DFT results

| compound | case | method | remark | +3/+2 CTL referenced to the VBM of amorphous In<sub>2</sub>O<sub>3</sub> [eV] |
|---|---|---|---|---|
| missing O atom with S added, near the boundary of amorphous HfO<sub>2</sub> on amorphous In<sub>2</sub>O<sub>3</sub> | 2.0 angstroms inside the HfO<sub>2</sub> (amorphous) from interface 1 | HISS | one site in one model; a metastable level in HSE06; includes a wider rearrangement of the stack; the same calculation in HSE06 missed its lab check | 1.36 |